Computed values

formula; case; theory; remark; Al 2p3/2 binding energy (referenced to the vacuum level of the adsorbate-free surface, calibrated to one measured line) [eV]
bare (0001) surface of α-Al2O3; "surface Al atom (bonded to 3 O, and to O of the adsorbate; 0.3 Å above the adsorbate-free surface's top heavy atom) beside intact adsorbed MeOH, adsorbate coverage of 0.73 per nm²"; r2SCAN ΔSCF on r2SCAN+rVV10 geometries; its calibration, in a metal, may not carry over; 78.63